Relaxed structures from a DFT study of interstitial H in amorphous In-Ti oxide (In:Ti = 5:1)

They can include metastable forms and reference structures, such as a clean host or a free molecule. Learned potentials proposed many of the starting structures, and made any amorphous part.

A periodic cell (HIn50O95Ti10, charge +1), relaxed in r2SCAN:
156
Lattice="12.6087 0 0 0 12.6087 0 0 0 12.6087" pbc="T T T"
In 4.702 3.682 0.076
O 8.513 9.689 0.05
In 11.928 2.106 0.31
O 10.665 0.132 0.403
In 2.705 0.673 0.392
O 0.031 4.194 0.381
O 6.647 7.131 0.359
O 1.034 9.786 0.401
O 6.699 3.776 0.709
O 11.407 6.95 0.777
In 3.04 9.954 0.846
In 12.3 11.336 0.82
O 6.483 0.377 0.93
In 8.64 0.172 1.113
O 0.702 0.642 1.084
O 1.855 6.902 1.237
O 3.974 2.033 1.284
O 4.512 5.582 1.412
In 7.946 6.099 1.528
O 8.613 2.174 1.587
In 1.623 4.697 1.686
Ti 9.158 9.66 1.742
O 10.943 9.942 1.657
O 5.544 9.811 1.87
O 9.883 5.204 2.033
O 3.122 11.905 2.004
In 5.22 11.921 2.106
O 11.421 2.227 2.356
In 6.636 2.478 2.382
O 8.794 7.947 2.378
O 8.424 11.27 2.524
Ti 11.339 6.531 2.719
O 2.97 9.35 2.94
O 1.676 2.979 2.995
In 9.843 3.322 2.952
O 0.384 10.999 2.992
O 12.553 5.299 3.072
Ti 4.784 5.522 3.145
O 12.526 8.07 3.07
O 6.708 5.869 3.181
O 5.046 3.664 3.296
In 2.098 7.47 3.279
O 5.596 0.94 3.391
In 0.309 1.285 3.394
In 3.596 2.13 3.397
O 2.719 5.381 3.499
Ti 5.06 9.208 3.575
Ti 11.828 9.689 3.596
O 4.475 7.434 3.806
O 7.9 3.286 3.907
In 2.341 11.172 3.865
O 9.935 9.766 4.068
O 4.64 11.031 4.096
O 2.159 0.666 4.292
O 10.489 6.781 4.32
O 6.705 8.954 4.355
In 8.715 7.973 4.531
O 8.972 0.966 4.641
O 11.648 12.548 4.604
In 1.097 4.354 4.652
In 8.91 11.493 4.722
H 10.874 0.5 4.797
In 7.116 4.885 4.993
O 12.45 2.617 5.106
O 10.064 3.811 5.148
In 5.459 0.061 5.245
O 2.15 7.458 5.347
O 12.414 9.597 5.349
O 5.122 5.3 5.367
O 4.274 1.858 5.535
Ti 8.82 2.51 5.577
O 8.354 6.25 5.864
O 7.091 11.544 5.867
O 0.105 5.538 6.128
In 4.132 7.089 6.061
O 4.314 9.272 6.093
O 1.902 11.287 6.075
O 2.163 3.426 6.234
In 10.556 5.703 6.179
In 2.48 0.922 6.414
In 4.234 3.746 6.432
In 6.573 9.502 6.41
In 12.292 11.415 6.431
O 7.403 3.309 6.517
In 0.524 7.809 6.529
O 8.534 8.786 6.497
O 10.024 11.438 6.641
Ti 11.826 2.266 6.733
O 4.29 12.063 6.878
O 10 1.903 6.967
Ti 3.118 10.218 7.114
O 0.154 0.746 7.191
O 11.168 7.715 7.188
O 3.44 5.582 7.393
O 5.961 7.622 7.397
In 10.047 9.516 7.714
In 1.399 4.73 7.783
O 1.96 8.931 7.756
In 8.013 6.801 7.928
In 9.315 0.218 8.095
O 12.224 3.413 8.102
O 9.824 5.536 8.169
O 7.363 0.941 8.264
O 2.454 1.543 8.336
O 11.927 10.309 8.263
In 5.912 12.039 8.25
O 5.02 3.326 8.379
O 6.756 10.16 8.44
O 0.797 6.652 8.549
In 7.118 3.159 8.603
O 4.011 10.324 8.762
O 6.768 5.43 9.096
In 5.263 8.702 9.14
In 4.436 5.313 9.223
In 11.191 6.869 9.209
O 9.228 8.191 9.23
O 1.266 11.683 9.332
O 10.834 1.049 9.438
In 0.713 1.088 9.445
O 3.699 7.36 9.511
O 9.334 11.175 9.496
O 2.511 4.145 9.579
Ti 1.921 7.819 9.596
O 4.82 0.171 9.803
In 3.82 2.138 9.774
In 10.749 3.266 9.832
Ti 0.135 10.229 9.925
O 8.62 3.187 9.957
In 8.093 9.733 10.332
In 3.115 11.511 10.285
O 12.239 8.374 10.377
O 1.895 9.479 10.386
O 11.6 5.213 10.517
O 6.679 8.129 10.504
O 0.047 2.515 10.809
O 2.418 1.018 10.981
In 10.166 12.427 10.99
In 1.077 4.453 11.104
In 6.955 6.122 11.142
O 5.432 2.358 11.171
O 4.939 5.397 11.249
O 1.676 6.688 11.17
O 6.443 10.75 11.237
O 11.891 11.173 11.223
In 6.128 0.235 11.477
O 8.276 0.725 11.617
O 10.304 3.096 12.03
In 8.212 2.97 12.054
O 8.621 5.336 12.141
O 3.822 11.542 12.217
In 3.514 6.579 12.412
O 4.108 8.561 12.357
O 2.704 4.379 12.509
In 10.723 5.16 12.511
In 0.397 7.892 12.476
In 6.176 9.088 12.556

A periodic cell (HIn50O95Ti10, charge +1), relaxed in HSE06:
156
Lattice="12.6087 0 0 0 12.6087 0 0 0 12.6087" pbc="T T T"
In 4.676 3.65 0.065
O 8.538 9.72 0.063
In 11.916 2.096 0.332
O 10.643 0.132 0.395
In 2.677 0.646 0.37
O 0.03 4.183 0.379
O 6.683 7.166 0.351
O 1.002 9.768 0.388
O 6.66 3.696 0.681
O 11.414 6.93 0.787
In 2.997 9.936 0.84
In 12.275 11.325 0.813
O 6.467 0.325 0.915
O 0.682 0.62 1.048
In 8.621 0.18 1.112
O 1.839 6.894 1.234
O 3.909 2.02 1.27
O 4.521 5.587 1.407
In 7.972 6.163 1.541
O 8.597 2.169 1.608
In 1.609 4.694 1.689
Ti 9.159 9.689 1.735
O 10.943 9.946 1.68
O 5.554 9.809 1.878
O 9.885 5.214 2.044
O 3.114 11.885 1.987
In 5.196 11.911 2.098
O 11.417 2.232 2.374
In 6.631 2.495 2.403
O 8.782 7.992 2.395
O 8.46 11.29 2.528
Ti 11.355 6.529 2.724
In 9.827 3.329 2.942
O 2.968 9.342 2.935
O 1.665 2.993 3.022
O 0.383 10.977 2.997
O 12.557 5.307 3.084
Ti 4.789 5.511 3.121
O 6.711 5.82 3.148
O 12.521 8.066 3.086
O 5.016 3.656 3.265
In 2.104 7.465 3.267
O 5.581 0.937 3.368
In 0.298 1.335 3.448
In 3.581 2.127 3.38
O 2.723 5.383 3.475
Ti 5.062 9.2 3.561
Ti 11.837 9.687 3.603
O 4.491 7.425 3.788
In 2.333 11.172 3.845
O 7.892 3.272 3.929
O 9.964 9.801 4.093
O 4.628 11.02 4.083
O 2.156 0.663 4.287
O 10.487 6.793 4.305
O 6.684 8.954 4.354
In 8.738 8.012 4.535
O 11.69 12.578 4.644
O 9.02 0.98 4.682
In 1.109 4.381 4.666
In 8.925 11.513 4.738
H 10.891 0.494 4.816
In 7.138 4.902 4.987
O 10.053 3.838 5.119
In 5.457 0.046 5.211
O 12.463 2.644 5.163
O 2.153 7.419 5.331
O 5.137 5.279 5.352
O 12.431 9.608 5.352
O 4.273 1.856 5.525
Ti 8.858 2.532 5.586
O 8.349 6.287 5.85
O 7.092 11.549 5.832
In 4.141 7.07 6.036
O 0.099 5.544 6.136
O 4.318 9.245 6.098
O 1.929 11.285 6.081
O 2.183 3.476 6.238
In 10.557 5.723 6.16
In 2.526 0.877 6.407
In 4.244 3.744 6.432
In 6.579 9.509 6.399
In 12.304 11.409 6.448
O 7.463 3.347 6.531
In 0.536 7.808 6.513
O 8.546 8.838 6.467
O 10.04 11.452 6.661
Ti 11.865 2.251 6.778
O 4.33 12.053 6.863
O 10.036 1.935 6.977
Ti 3.126 10.186 7.102
O 0.166 0.727 7.227
O 11.191 7.731 7.189
O 3.48 5.588 7.4
O 5.989 7.63 7.387
O 1.974 8.912 7.721
In 10.056 9.515 7.706
In 1.413 4.741 7.785
In 8.012 6.806 7.924
In 9.334 0.237 8.097
O 12.256 3.396 8.131
O 9.825 5.582 8.138
O 7.386 0.957 8.242
In 5.942 12.068 8.225
O 2.486 1.512 8.316
O 11.925 10.309 8.286
O 5.045 3.332 8.374
O 6.722 10.175 8.422
O 0.807 6.651 8.548
In 7.148 3.185 8.595
O 3.977 10.303 8.749
O 6.779 5.448 9.114
In 5.261 8.694 9.106
In 4.439 5.306 9.234
In 11.201 6.86 9.195
O 9.196 8.216 9.198
O 1.223 11.69 9.429
In 0.759 1.103 9.462
O 10.8 1.053 9.464
O 3.702 7.361 9.505
O 9.29 11.199 9.505
O 2.502 4.146 9.575
Ti 1.931 7.799 9.588
In 3.85 2.114 9.747
O 4.844 0.139 9.795
In 10.759 3.236 9.868
O 8.624 3.208 9.971
Ti 0.1 10.208 9.95
In 8.069 9.738 10.315
In 3.113 11.508 10.257
O 12.189 8.357 10.391
O 1.853 9.444 10.351
O 11.583 5.199 10.517
O 6.654 8.141 10.499
O 0.047 2.498 10.823
O 2.45 1.042 10.963
In 10.144 12.414 10.996
In 1.077 4.435 11.108
O 5.397 2.333 11.165
In 6.945 6.136 11.154
O 1.674 6.689 11.161
O 11.828 11.118 11.237
O 4.935 5.396 11.252
O 6.449 10.747 11.259
In 6.142 0.235 11.47
O 8.263 0.744 11.628
In 8.211 2.972 12.062
O 10.3 3.099 12.056
O 8.601 5.337 12.174
O 3.737 11.503 12.195
In 3.498 6.564 12.419
O 4.091 8.54 12.399
O 2.697 4.391 12.517
In 10.715 5.157 12.513
In 0.383 7.875 12.462
In 6.144 9.096 12.55

A periodic cell (HIn50O95Ti10, charge +1), relaxed in r2SCAN:
156
Lattice="12.6087 0 0 0 12.6087 0 0 0 12.6087" pbc="T T T"
In 4.719 3.664 0.041
O 8.544 9.713 0.051
In 11.949 2.076 0.337
O 10.69 0.112 0.351
In 2.699 0.65 0.367
O 0.039 4.168 0.358
O 6.679 7.131 0.352
O 1.067 9.77 0.388
O 6.701 3.752 0.684
O 11.427 6.923 0.745
In 3.067 9.944 0.842
In 12.326 11.31 0.79
O 6.516 0.369 0.877
In 8.664 0.231 1.049
O 0.705 0.603 1.063
O 3.967 2.028 1.231
O 1.877 6.878 1.223
O 4.532 5.581 1.39
In 7.978 6.137 1.538
O 8.635 2.212 1.602
O 11.015 9.863 1.602
In 1.639 4.666 1.673
Ti 9.223 9.696 1.732
O 5.588 9.828 1.883
O 9.894 5.211 2.009
O 3.137 11.909 1.995
In 5.233 11.94 2.065
O 11.395 2.177 2.37
In 6.658 2.492 2.394
O 8.78 7.998 2.381
O 8.662 11.377 2.502
Ti 11.369 6.521 2.685
O 2.999 9.353 2.933
O 1.648 2.943 2.973
In 9.874 3.359 2.978
O 12.587 8.014 3.03
O 0.402 10.966 2.988
O 12.535 5.252 3.052
Ti 4.798 5.519 3.122
O 6.72 5.876 3.169
O 5.557 0.96 3.348
O 5.041 3.664 3.272
In 2.148 7.457 3.265
In 3.576 2.122 3.358
In 0.216 1.198 3.481
O 2.73 5.359 3.475
Ti 5.078 9.229 3.589
Ti 11.89 9.626 3.58
O 4.487 7.439 3.792
O 7.917 3.345 3.907
In 2.366 11.175 3.854
O 10.007 9.776 4.027
O 4.679 11.058 4.078
O 2.137 0.658 4.294
O 10.485 6.81 4.271
O 6.717 8.98 4.39
In 8.737 8.052 4.532
In 9.545 11.802 4.537
In 1.103 4.331 4.625
O 11.539 12.527 4.667
O 8.438 0.917 4.764
In 7.126 4.933 5
O 12.458 2.615 5.102
In 5.47 0.103 5.232
O 10.059 3.766 5.173
O 2.138 7.414 5.333
O 5.133 5.318 5.356
O 12.388 9.492 5.352
O 4.275 1.877 5.507
Ti 8.698 2.488 5.591
O 8.406 6.254 5.879
In 4.118 7.104 6.049
O 4.284 9.3 6.034
O 1.846 11.2 6.007
O 0.085 5.515 6.105
In 10.557 5.673 6.085
O 2.172 3.44 6.207
O 6.874 11.654 6.263
In 2.478 0.921 6.402
In 4.239 3.76 6.405
In 6.573 9.574 6.423
In 12.285 11.393 6.369
In 0.517 7.767 6.536
O 8.505 8.748 6.545
O 7.355 3.328 6.553
O 10.004 11.381 6.649
Ti 11.759 2.181 6.67
O 4.129 12.089 6.848
O 9.922 1.812 6.898
Ti 3.101 10.234 7.069
O 0.173 0.721 7.168
O 11.117 7.586 7.204
O 3.434 5.586 7.381
O 5.909 7.668 7.366
In 10.056 9.489 7.715
In 1.378 4.683 7.765
O 1.969 8.887 7.758
In 7.916 6.929 7.885
O 12.148 3.366 8.032
In 9.237 0.161 8.056
O 9.717 5.536 8.2
O 11.957 10.24 8.214
In 5.877 12.01 8.183
O 2.433 1.613 8.307
O 5.002 3.333 8.363
O 7.35 0.942 8.48
O 0.786 6.62 8.541
O 6.768 10.116 8.518
In 7.069 3.088 8.661
H 9.315 4.803 8.716
O 4.029 10.325 8.72
O 6.774 5.472 9.071
In 4.434 5.312 9.204
O 9.25 8.153 9.237
In 5.254 8.711 9.163
In 11.229 6.891 9.252
O 1.318 11.648 9.252
In 0.738 1.043 9.402
O 10.84 0.992 9.382
O 3.713 7.35 9.526
O 9.362 11.136 9.482
O 2.501 4.147 9.561
Ti 1.938 7.812 9.563
In 3.824 2.121 9.746
O 4.828 0.161 9.772
O 8.72 3.398 9.846
In 10.849 3.122 9.868
Ti 0.179 10.22 9.876
In 8.086 9.732 10.325
In 3.146 11.487 10.264
O 12.264 8.38 10.382
O 1.926 9.462 10.372
O 11.585 5.179 10.473
O 6.686 8.124 10.512
O 0.095 2.465 10.801
O 2.437 0.985 10.945
In 10.199 12.391 10.952
O 5.504 2.39 11.081
In 1.097 4.449 11.094
In 6.959 6.124 11.133
O 4.949 5.386 11.23
O 1.678 6.672 11.154
O 11.959 11.183 11.172
O 6.468 10.766 11.268
In 6.197 0.261 11.401
O 8.321 0.808 11.556
In 8.236 3.023 12.02
O 10.329 3.059 12.019
O 8.63 5.319 12.13
O 3.811 11.52 12.206
In 3.525 6.572 12.393
O 4.143 8.55 12.361
O 2.719 4.365 12.491
In 10.736 5.136 12.485
In 0.427 7.882 12.475
In 6.209 9.095 12.575

A periodic cell (HIn50O95Ti10, charge +1), relaxed in HSE06:
156
Lattice="12.6087 0 0 0 12.6087 0 0 0 12.6087" pbc="T T T"
In 4.691 3.635 0.04
O 8.571 9.748 0.063
O 10.665 0.116 0.339
In 2.68 0.625 0.347
O 6.718 7.166 0.339
In 11.934 2.064 0.355
O 0.035 4.156 0.357
O 1.04 9.753 0.364
O 6.662 3.672 0.662
O 11.434 6.904 0.755
In 3.026 9.93 0.837
In 12.3 11.295 0.773
O 6.5 0.315 0.879
O 0.688 0.573 0.994
In 8.645 0.233 1.051
O 3.901 2.017 1.233
O 1.861 6.869 1.221
O 4.542 5.591 1.389
O 8.617 2.203 1.614
In 7.996 6.194 1.551
O 11.017 9.864 1.624
In 1.62 4.661 1.68
Ti 9.226 9.722 1.722
O 5.596 9.823 1.894
O 9.892 5.222 2.015
O 3.132 11.885 1.978
In 5.213 11.928 2.077
O 11.393 2.178 2.389
In 6.647 2.502 2.413
O 8.763 8.043 2.395
O 8.702 11.393 2.504
Ti 11.38 6.518 2.688
O 3.001 9.34 2.929
O 1.627 2.955 3.01
In 9.85 3.361 2.953
O 12.585 8.001 3.043
O 0.417 10.918 2.978
O 12.532 5.256 3.064
Ti 4.8 5.508 3.103
O 6.718 5.839 3.141
O 5.01 3.656 3.243
O 5.548 0.955 3.345
In 2.153 7.449 3.256
In 3.556 2.124 3.352
O 2.73 5.358 3.45
In 0.202 1.254 3.55
Ti 5.076 9.218 3.577
Ti 11.905 9.617 3.583
O 4.501 7.429 3.781
In 2.354 11.171 3.836
O 7.901 3.339 3.915
O 10.041 9.798 4.053
O 4.659 11.042 4.07
O 10.477 6.829 4.249
O 2.13 0.652 4.293
O 6.697 8.984 4.389
In 8.753 8.095 4.532
In 9.601 11.819 4.537
In 1.105 4.359 4.642
O 11.597 12.5 4.672
O 8.556 0.956 4.767
In 7.144 4.95 4.989
O 10.042 3.817 5.124
In 5.435 0.084 5.215
O 12.455 2.637 5.171
O 5.144 5.293 5.344
O 2.143 7.366 5.322
O 12.415 9.492 5.351
O 4.258 1.874 5.506
Ti 8.754 2.522 5.586
O 8.405 6.284 5.869
In 4.128 7.083 6.029
O 4.283 9.275 6.039
O 1.871 11.2 6.014
O 0.069 5.522 6.115
In 10.555 5.704 6.06
O 2.181 3.497 6.214
O 6.858 11.662 6.229
In 2.504 0.871 6.402
In 4.241 3.757 6.411
In 6.577 9.585 6.41
In 12.309 11.377 6.383
In 0.528 7.765 6.522
O 8.513 8.783 6.528
O 7.42 3.363 6.551
Ti 11.811 2.173 6.742
O 10.032 11.402 6.662
O 9.974 1.863 6.907
O 4.15 12.073 6.853
Ti 3.111 10.201 7.061
O 0.192 0.699 7.201
O 11.133 7.6 7.205
O 3.477 5.59 7.394
O 5.929 7.678 7.35
O 1.979 8.87 7.725
In 10.06 9.497 7.71
In 1.395 4.703 7.773
In 7.919 6.943 7.877
In 9.271 0.191 8.05
O 12.194 3.354 8.083
O 9.731 5.56 8.184
O 11.956 10.235 8.236
In 5.915 12.037 8.156
O 2.467 1.593 8.289
O 7.377 0.966 8.422
O 5.035 3.339 8.362
O 0.795 6.625 8.537
O 6.735 10.131 8.502
In 7.108 3.108 8.627
H 9.339 4.828 8.697
O 3.991 10.296 8.714
O 6.789 5.499 9.082
In 5.251 8.701 9.129
In 4.441 5.305 9.22
In 11.241 6.888 9.238
O 9.223 8.176 9.207
O 10.8 1.006 9.407
In 0.791 1.071 9.43
O 1.27 11.663 9.354
O 3.713 7.351 9.52
O 9.318 11.161 9.481
O 2.493 4.153 9.561
Ti 1.948 7.799 9.555
In 3.862 2.095 9.72
O 4.858 0.127 9.759
In 10.847 3.117 9.898
O 8.716 3.4 9.862
Ti 0.144 10.201 9.902
In 3.146 11.485 10.238
O 1.886 9.431 10.337
In 8.058 9.74 10.304
O 12.221 8.364 10.395
O 11.569 5.18 10.48
O 6.662 8.139 10.504
O 0.09 2.458 10.814
O 2.475 1.01 10.93
In 10.17 12.384 10.954
O 5.447 2.35 11.101
In 1.099 4.435 11.102
In 6.953 6.139 11.139
O 1.679 6.674 11.145
O 4.949 5.384 11.237
O 11.881 11.121 11.183
O 6.471 10.76 11.29
In 6.189 0.251 11.415
O 8.294 0.817 11.569
In 8.232 3.022 12.03
O 10.322 3.065 12.041
O 8.607 5.314 12.159
O 3.742 11.487 12.182
In 3.511 6.558 12.403
O 4.127 8.53 12.405
O 2.711 4.378 12.507
In 10.725 5.136 12.487
In 0.416 7.863 12.463
In 6.177 9.102 12.572

A periodic cell (HIn50O95Ti10, charge -1), relaxed in r2SCAN:
156
Lattice="12.6087 0 0 0 12.6087 0 0 0 12.6087" pbc="T T T"
In 4.717 3.675 0.088
O 10.706 0.149 0.324
In 11.932 2.087 0.307
In 2.732 0.656 0.384
O 0.033 4.188 0.364
O 6.712 7.176 0.401
O 1.077 9.809 0.429
O 6.717 3.758 0.718
O 11.409 6.964 0.737
In 12.33 11.374 0.784
In 3.08 9.94 0.91
O 6.504 0.433 0.998
O 0.732 0.649 1.012
In 8.703 0.073 1.175
O 1.853 6.908 1.231
Ti 9.34 9.344 1.204
O 3.958 2.044 1.277
O 4.521 5.596 1.38
In 7.984 6.062 1.536
O 8.196 10.676 1.52
O 8.641 2.147 1.605
O 11.033 9.952 1.598
In 1.611 4.681 1.676
O 5.366 9.789 1.874
O 9.925 5.17 2.026
O 3.12 11.915 2.02
In 5.229 11.916 2.121
O 8.993 7.839 2.327
O 11.433 2.196 2.368
In 6.643 2.428 2.375
Ti 11.323 6.565 2.702
H 9.485 12.492 2.928
O 1.659 2.973 2.996
In 9.857 3.313 2.981
O 12.529 8.097 3.015
O 2.896 9.379 3.014
O 12.561 5.343 3.061
Ti 4.772 5.517 3.117
O 6.69 5.882 3.136
O 0.296 11.195 3.058
O 5.029 3.667 3.245
In 2.07 7.473 3.275
O 5.53 0.951 3.402
In 3.583 2.131 3.407
In 0.239 1.254 3.514
O 2.727 5.386 3.459
Ti 5.038 9.229 3.645
Ti 11.834 9.732 3.557
O 4.46 7.444 3.797
O 7.869 3.288 3.914
In 2.319 11.216 3.882
O 10.039 9.947 4.096
O 4.674 11.072 4.123
O 2.158 0.7 4.333
O 10.533 6.845 4.326
O 6.713 8.984 4.335
In 8.804 8.155 4.455
In 1.127 4.39 4.639
In 9.652 12 4.67
In 7.134 4.963 4.948
O 11.601 0.225 4.965
O 8.215 0.909 5.074
O 12.477 2.719 5.119
O 10.011 3.774 5.117
In 5.56 0.11 5.288
O 5.122 5.298 5.326
O 2.143 7.389 5.342
O 12.466 9.598 5.309
O 4.334 1.874 5.564
Ti 8.635 2.543 5.665
O 8.393 6.301 5.797
In 4.131 7.073 6.043
O 4.309 9.266 6.046
O 1.902 11.243 6.046
O 0.109 5.545 6.114
In 10.563 5.657 6.118
O 2.217 3.454 6.198
O 6.867 11.551 6.312
In 2.537 0.918 6.448
In 6.619 9.488 6.431
In 12.352 11.423 6.442
In 4.282 3.754 6.453
In 0.529 7.82 6.515
O 8.567 8.794 6.456
Ti 11.784 2.118 6.629
O 7.327 3.459 6.59
O 10.044 11.456 6.698
O 9.926 1.894 6.925
O 4.176 12.084 6.903
Ti 3.146 10.236 7.09
O 0.283 0.742 7.245
O 11.18 7.722 7.168
O 5.967 7.59 7.338
O 3.467 5.575 7.391
In 10.056 9.524 7.69
In 1.367 4.673 7.755
O 1.967 8.926 7.76
In 8.039 6.741 7.87
O 12.18 3.317 8.001
In 9.223 0.228 8.081
O 9.851 5.478 8.108
O 11.954 10.3 8.238
In 5.932 11.965 8.222
O 2.518 1.636 8.345
O 7.314 0.992 8.399
O 5.019 3.332 8.43
O 0.8 6.621 8.528
O 6.767 10.047 8.557
In 7.107 3.18 8.688
O 4.048 10.282 8.746
O 6.782 5.446 9.11
O 9.232 8.1 9.13
In 5.255 8.614 9.102
In 11.188 6.851 9.162
In 4.388 5.287 9.252
O 1.333 11.678 9.297
O 10.781 1.042 9.407
In 0.779 1.099 9.414
O 9.316 11.147 9.446
O 3.666 7.327 9.525
O 2.47 4.176 9.564
Ti 1.883 7.812 9.578
O 4.896 0.07 9.846
In 3.911 2.043 9.789
In 10.763 3.231 9.78
Ti 0.179 10.238 9.883
O 8.637 3.228 10
O 12.309 8.361 10.31
In 8.134 9.614 10.292
In 3.156 11.437 10.305
O 1.925 9.479 10.395
O 11.593 5.199 10.48
O 6.603 8.098 10.542
O 0.065 2.501 10.771
In 10.158 12.383 10.944
O 2.467 0.966 10.965
In 1.065 4.454 11.09
O 5.464 2.323 11.197
In 6.971 6.132 11.163
O 1.652 6.684 11.173
O 11.93 11.167 11.172
O 4.957 5.383 11.26
O 6.669 10.721 11.443
In 6.207 0.185 11.521
O 8.304 0.71 11.655
O 10.336 3.099 12.019
In 8.253 2.923 12.094
O 9.132 9.071 12.073
O 8.623 5.324 12.16
O 3.883 11.507 12.243
O 4.073 8.541 12.345
In 3.485 6.561 12.391
O 2.706 4.375 12.497
In 10.731 5.161 12.484
In 0.406 7.93 12.472
In 6.115 9.076 12.582

A periodic cell (HIn50O95Ti10, charge -1), relaxed in HSE06:
156
Lattice="12.6087 0 0 0 12.6087 0 0 0 12.6087" pbc="T T T"
In 4.692 3.638 0.081
O 10.693 0.144 0.313
In 11.919 2.072 0.33
In 2.718 0.629 0.362
O 0.026 4.173 0.366
O 6.711 7.186 0.383
O 1.055 9.788 0.4
O 6.678 3.685 0.703
O 11.416 6.94 0.745
In 12.307 11.352 0.769
O 0.719 0.612 0.927
In 3.042 9.929 0.908
O 6.489 0.403 1.008
In 8.707 0.09 1.187
O 1.837 6.887 1.234
Ti 9.338 9.363 1.187
O 3.898 2.03 1.275
O 4.519 5.584 1.383
In 7.988 6.114 1.542
O 8.238 10.703 1.517
O 8.628 2.149 1.622
O 11.037 9.924 1.596
In 1.596 4.671 1.682
O 5.379 9.789 1.879
O 9.917 5.185 2.03
O 3.119 11.899 2.009
In 5.213 11.909 2.13
O 8.951 7.884 2.319
O 11.429 2.193 2.39
In 6.637 2.43 2.398
Ti 11.339 6.556 2.701
H 9.517 12.498 2.928
O 1.64 2.983 3.031
In 9.839 3.325 2.964
O 12.535 8.074 3.027
O 2.898 9.366 3.005
O 0.316 11.131 3.027
O 12.553 5.334 3.07
Ti 4.774 5.494 3.104
O 6.685 5.834 3.113
O 5.001 3.651 3.226
In 2.08 7.463 3.27
O 5.521 0.942 3.41
In 3.564 2.126 3.398
O 2.724 5.382 3.445
In 0.227 1.322 3.59
Ti 5.035 9.217 3.625
Ti 11.854 9.716 3.554
O 4.476 7.434 3.785
O 7.858 3.282 3.93
In 2.301 11.21 3.864
O 10.077 9.962 4.095
O 4.646 11.052 4.114
O 2.15 0.694 4.33
O 10.516 6.861 4.294
O 6.692 8.995 4.329
In 8.814 8.197 4.44
In 1.124 4.418 4.656
In 9.715 12.008 4.665
In 7.148 4.973 4.947
O 11.667 0.175 4.956
O 8.347 0.941 5.1
O 10.001 3.825 5.079
O 12.47 2.741 5.194
In 5.487 0.08 5.279
O 5.13 5.271 5.315
O 2.15 7.36 5.333
O 12.489 9.604 5.303
O 4.3 1.874 5.566
Ti 8.695 2.575 5.668
O 8.377 6.338 5.786
In 4.146 7.057 6.021
O 1.925 11.246 6.049
O 0.091 5.564 6.116
In 10.553 5.699 6.092
O 4.31 9.245 6.058
O 2.212 3.516 6.21
O 6.843 11.569 6.276
O 8.584 8.854 6.414
In 6.631 9.502 6.416
In 2.546 0.878 6.451
In 4.271 3.754 6.463
In 0.541 7.834 6.5
In 12.377 11.415 6.458
O 7.389 3.484 6.597
Ti 11.835 2.141 6.721
O 10.074 11.479 6.708
O 9.988 1.946 6.942
O 4.186 12.075 6.922
Ti 3.155 10.207 7.084
O 11.199 7.753 7.165
O 0.308 0.739 7.284
O 5.995 7.601 7.319
O 3.507 5.586 7.396
O 1.972 8.929 7.729
In 10.062 9.538 7.677
In 1.366 4.715 7.756
In 8.038 6.748 7.867
In 9.243 0.255 8.067
O 12.214 3.333 8.059
O 9.855 5.531 8.074
In 5.976 11.98 8.203
O 2.571 1.637 8.329
O 11.958 10.311 8.256
O 7.335 1.013 8.373
O 5.041 3.345 8.435
O 0.801 6.645 8.522
O 6.749 10.054 8.537
In 7.14 3.215 8.67
O 4.027 10.253 8.736
O 6.803 5.462 9.12
In 11.192 6.857 9.145
O 9.216 8.129 9.098
In 5.26 8.599 9.066
In 4.354 5.277 9.271
In 0.866 1.13 9.449
O 10.728 1.057 9.429
O 9.272 11.171 9.446
O 1.304 11.697 9.392
O 3.66 7.334 9.517
O 2.426 4.222 9.554
Ti 1.884 7.804 9.584
O 4.938 0.018 9.847
In 3.993 1.98 9.755
In 10.765 3.207 9.831
Ti 0.155 10.227 9.903
O 8.634 3.247 10.018
O 12.293 8.35 10.312
In 8.121 9.615 10.287
In 3.164 11.41 10.284
O 1.901 9.462 10.363
O 11.569 5.196 10.486
O 6.585 8.101 10.527
O 0.063 2.485 10.786
O 2.529 0.998 10.948
In 10.136 12.376 10.942
In 1.053 4.443 11.099
O 5.455 2.283 11.208
In 6.955 6.135 11.163
O 1.653 6.692 11.172
O 11.867 11.113 11.175
O 4.946 5.37 11.261
In 6.227 0.167 11.537
O 6.657 10.703 11.456
O 8.294 0.718 11.674
O 10.326 3.097 12.049
In 8.24 2.919 12.102
O 9.12 9.086 12.069
O 8.596 5.324 12.189
O 3.813 11.47 12.225
In 3.471 6.538 12.408
O 4.047 8.515 12.388
O 2.694 4.377 12.506
In 10.713 5.155 12.488
In 0.397 7.909 12.47
In 6.071 9.065 12.566
